CuInP2S6-type monolayer of CuGaP2S6 at the transition state of uniform polarization reversal, the polar form is taken with its dipole pointing up, in an applied vertical field D/ε0, positive upward, atoms held fixed; r²SCAN+rVV10 (remark: not checked against measurements); energy relative to its polar form at 2 V/nm: 233.79 meV per 10-atom cell
CuInP2S6-type monolayer of AgBiP2Se6 at the transition state of uniform reversal with its dipole like the polar form's, the polar form is taken with its dipole pointing up, in an applied vertical field D/ε0, positive upward, atoms held fixed; r²SCAN+rVV10 (remark: not checked against measurements); energy relative to its polar form at 2 V/nm: 3.75 meV per 10-atom cell